Compound; Space group; System; Theory; Valence band maximum below the vacuum level [eV]
Zn(N3)2; C2; (100) surface, ending in N over N, N and Zn, from the bulk band edges; HSE; 8.82
Cu2GaAlSe4; I-4; (101) surface, ending in Se over Al, Se and Ga, from the bulk band edges; r²SCAN; 5.28